Calculated properties

Compound; Case; Functional; Remark; Result
a-Ga-Zn-O (cation ratio Ga:Zn = 2:1); O atom (bonded to 1 Ga and 2 Zn at 1.79 to 1.98 Å), non-defective cell, melt-quench realization 7; HSE06 on r2SCAN geometries; "such values missed their lab check; a learned potential made the glass"; ¹⁷O quadrupolar coupling constant C_Q -4.60 MHz
Sb(tBu)Cl2 + e⁻ → SbCl2 + (CH3)3C⁻ (gas phase); -; CCSD(T)//ωB97X-D3(BJ); not checked against measurements; thermochemical onset at 0 K 2.33 eV
polar Pca2₁ ZrO2 with cation-site Nb and anion-site N fractions of 6.25% and 3.12% respectively; cell relaxed to zero stress, single Zr30Nb2O62N2 SQS, all units switched together via the tetragonal structure; r2SCAN+rVV10; -; "volume per cation site (TS) 33.89 Å^3; theoretical band gap (at the transition state) 3.62 eV"
gallium mononitride (GaN); pair made of a missing Ga atom and Mn replacing Ga, charge +2, spin 5/2, about Cs symmetry, nucleus: Mn with 4 N at 1.68 to 1.87 Å, part of the defect and with the most spin; HSE06; "transition-metal guests' couplings missed their lab check; a state with opposed spins is lower; the ground state is unsure; the orbital term is left out, and may be large"; "A_iso(⁵⁵Mn) -31.9 MHz; dipolar part T of the ⁵⁵Mn hyperfine interaction (A∥ = a_iso + 2T) -14.5 MHz"
a single Hf adatom on Ag(100); -; r2SCAN+rVV10; this method missed its lab check on metal adatoms; energy change on adsorbing an isolated atom on the surface (negative if bound) -3.534 eV
reaction Rh(CH2CHCHCH2)(Cp)* → Rh(CH2CHCHCH)(Cp)* + H* on Rh(111) precovered with 5.7 NH per nm²; slab area 1.57 × 10⁻¹⁴ cm² per cell; rev-vdW-DF2; this method missed its lab check on clean surfaces' barriers; energy of the activated complex relative to the reactant in the gas phase -0.19 eV
short-circuited Ru(0001)/ZrO2(001)/Ru(0001) capacitor with a polar Pca2_1 film; 8 cation planes thick, hcp Ru strained to fit the film, abrupt single-domain model, polarization counted from cubic fluorite, polarized from bottom to top, with one O moved from the film's outermost layer into the electrode at the bottom interface, one per 80 Å², neutral cell; r2SCAN+rVV10; "this method missed its lab check; the electrode is strained by up to 5.5%"; energy to remove that O from the film and insert it into the electrode 3.80 eV
α-cristobalite SiO2(101) with 4.9 Q³ silanols/nm²; "O atom (in C3H9O4Si; bonded to O and Si) of the adsorbed product of the step O-SiMe2(OMe)* + O3 → O-SiMe(OMe)(OOOMe)* (earlier: SiMe2(OMe)2 binds at O-H and loses OMe as MeOH), adsorbed at an areal density of 0.61/nm²"; PBEsol ΔSCF on r2SCAN+rVV10 geometries; "its lab check passed, but had no case like this; the product may have lower forms; less sure, as electrons probably drifted into a level that the hole pulls down"; "O 1s BE (vs. E_vac of the adsorbate-free surface, one-point calibration to experiment) 538.85 eV; ΔBE(O 1s) vs. the substrate peak 0.91 eV"
one adsorbed Pb atom on an Ir(111) substrate; -; r2SCAN+rVV10; -; "dTS(ad–Ir), shortest, lowest-barrier hop 2.72 angstrom; saddle-point height over the outermost atom of the clean surface, lowest-energy hopping path 2.35 angstrom; q_Bader(TS), lowest-barrier hop 0.65 e; abs(ms) of the adatom from Hirshfeld partitioning, saddle point of the lowest-barrier hop 0.00 Bohr magnetons"
gas-phase dissociative ionization e⁻ + TeCl(NHtBu) → TeCl⁺ + NHtBu + 2 e⁻; -; r2SCAN-D4//ωB97X-D3(BJ); not checked against measurements; thermochemical onset at 0 K 10.88 eV
a-InGaZnO (In:Ga:Zn = 5:1:6); "O atom (neighbours Ga at 1.86 Å (which has 4 O), In at 2.13 Å (4 O), In at 2.19 Å (5 O); 1.49 Å from the defect) at an O vacancy (charge +2; the missing O was bonded to 2 In and 1 Ga; nearest metals Ga at 1.8 Å, In at 2.4 Å, In at 2.6 Å, Zn at 3.2 Å and In at 3.5 Å)"; r2SCAN ΔSCF; "not checked against measurements; a learned potential made the glass; without the cell's charged background, about 0.2 eV higher per unit of positive charge"; core-electron binding energy shift ΔCEBE of O 1s from the O mean in the defect-free film 0.58 eV
clean GaN(0001)-2×2 with Ga adatoms; neutral S atom on N's site, 1.05 nm² cell; r2SCAN+rVV10; "this method missed its lab check; may include the trapping of the dopant's carrier; the polar slab has an unscreened field"; "segregation energy from the sixth atomic layer to the second atomic layer, negative if favourable -1.67 eV; layer-6-to-layer-4 segregation energy, negative values favour segregation -0.45 eV"
aluminium nitride (AlN); pair made of Zr replacing Al and Zn replacing Al, ground-state configuration in each charge state; r²SCAN; not checked against measurements; "relaxation volume of the defect with charge 0 11.9 Å^3; dE_f/dε for biaxial strain in the (001) plane, tension positive, q = 0 -288 meV/%; strain sensitivity of the defect formation energy under [100] uniaxial tensile stress, signed minimum over orientations (q = 0) -104 meV/%; maximum ∂E_form/∂ε over orientations, uniaxial tension along [100] with lateral relaxation, charge state 0 -100 meV/%"
a-Al2O3/a-In3GaZn2O8 stack; "O atom (bonded to 1 Zn at 1.95 Å and 2 In at 2.05 to 2.19 Å; 2.8 Å from the defect's centre; 6.5 Å into the amorphous In3GaZn2O8 from the other interface) at Al on In's site with added H (charge +1; 6.9 Å into the amorphous In3GaZn2O8 from the interface) in a stack"; PBEsol ΔSCF on HSE06 geometries; "atoms' shifts narrowly missed their lab check; one small model of the interface"; "O 1s chemical shift from the average binding energy in the bulk-like region of the amorphous In3GaZn2O8 in the absence of the defect 0.16 eV; oxygen 1s chemical shift excluding final-state screening, referred to the average photoemission line inside the amorphous In3GaZn2O8 film without the defect 0.16 eV; final-state term in ΔEB(O 1s), taking the interior mean of the defect-free amorphous In3GaZn2O8 as zero 0.00 eV"
amorphous GeS2; reaction Ge-S + NH3 → Ge-NH2 + H-S of one molecule with one Ge-S bond, lowest found in a search over such bonds; r2SCAN on r2SCAN+rVV10 geometries; "the same calculation in r2SCAN+rVV10 missed its lab check on reaction energies; a learned potential made the glass; includes a settling of the glass itself"; E(product) − E(empty glass) − E(free molecule) -0.67 eV
the gas-phase protolysis RuCl2(CO)3 + N2H4 → Ru(NH2NH)Cl(CO)3 + HCl; -; ωB97X-D3(BJ); -; "r(Ru–Cl) of the reacting bond in the first reactant 2.31 angstrom; first-reactant Mayer bond order for the Ru–Cl bond that undergoes reaction 0.95; net charge on the Ru atom in reactant 1 by Hirshfeld partitioning 0.39 e; reacting H-N bond distance in reactant 2 1.02 angstrom; second-reactant Mayer bond order for the H–N bond that undergoes reaction 0.99"
Ga vacancy with added 3 H near the interface of pseudomorphic Al0.25Ga0.75N on GaN(0001); 4.2 Å into the Al0.25Ga0.75N from interface 1, the Ga face, (0001), of GaN against Al0.25Ga0.75N; HSE06; "one site in one model; not checked against measurements"; "binding energy (positive if bound) relative to 3 separate atoms of interstitial H 5.0 Å into the Al0.25Ga0.75N (Fermi level at mid-gap of GaN) 9.94 eV; binding energy (positive if bound) relative to 3 separate atoms of interstitial H 5.0 Å into the Al0.25Ga0.75N (Fermi level at the CBM of GaN) 8.36 eV"
beta-Si3N4 (0001) (clean surface); "surface Si atom (bonded to 3 N, and to N of the adsorbate; 0.2 Å below the adsorbate-free surface's top heavy atom; one of 3 alike) beside intact adsorbed Hf(NEtMe)4, adsorbed at an areal density of 0.67/nm²"; r2SCAN+rVV10; "the surface is metastable, as it has a lower form; partly dissociated, with a bond stretched by over 18%"; "shortest Si–N bond 1.70 angstrom; maximum Si–N bond length 1.79 angstrom; bond length between surface Si and adsorbate N 1.79 angstrom"
O interstitial near the interfaces of HfO2 on SiO2 on Si(110); SiO2/Si(110) interface 1 (upper Si face), 1.1 Å into the a-SiO2, bound to 2 Si in the 0 charge state and 2 Si in the -2 state; r²SCAN; "one site in one model; one charge is only metastable; its rebonding leaves an atom further out short of a bond; the defect moves or rebonds away from this site; the same calculation in HSE06 missed its lab check"; "defect level (0/-1) above EV of silicon 4.37 eV; defect level (0/-2) above EV of silicon 2.33 eV"
the reactant complex of the gas-phase abstraction Rh(EtCp)(chd) + Br → Rh(cyclo[CH2CHCHCHCHCH])(EtCp) + HBr; "doublet; chd: 1,3-cyclohexadiene"; ωB97X-D3(BJ); -; "C-H bond length (bond that breaks during the reaction) 1.10 angstrom; C-H Mayer bond order (bond broken by the reaction) 0.91; Br–H separation for the bond created by the reaction 2.66 angstrom; bromine-hydrogen bond order from Mayer analysis for the bond that the reaction forms 0.00"
bare Al(111) surface; Cl atom (bonded to Al of the surface) of the adsorbed product of the step TiCl4 → TiCl3* + Cl*, adsorbed at an areal density of 0.91/nm²; PBEsol ΔSCF on r2SCAN+rVV10 geometries; "not checked against measurements; the product may have lower forms"; Cl 2p3/2 binding energy shift relative to Cl bonded to Ti in gas-phase TiCl4 (work function of the adsorbate-free surface added) -3.74 eV
adsorbed cyclo-CH(CH3)CH2N(CH3)2SiO on the (111) surface of nickel; -; optB88-vdW//rev-vdW-DF2; the same calculation in rev-vdW-DF2 missed its lab check; formation energy with respect to gaseous CH4, NH3, SiH4, H2O and H2 1.53 eV
polar o-phase (Pca21) Hf0.5Zr0.5O2 (101) film with 8 layers of metal ions and vacuum on both sides; P ∥ c, alt. Hf/Zr planes, O swapped for 2 F on both sides, 2× per side per 37 Å²; r2SCAN+rVV10; "not checked against measurements; it may have no barrier to the lower form; only metastable"; vacuum level (VL) offset of the +P face with respect to the −P face -1.03 eV
N-atom adlayer on Ti5Si3(0001) (Si/Ti-terminated); 4.2 N atoms per nm²; RPBE on rescaled rev-vdW-DF2 geometries; "the same calculation in rev-vdW-DF2 missed its lab check on pure metals; metastable, as a structure with one of the layer's atoms under the surface lies lower"; mean adsorption energy per N atom, N taken from gaseous NH3 minus 3/2 H2, negative if exothermic -0.46 eV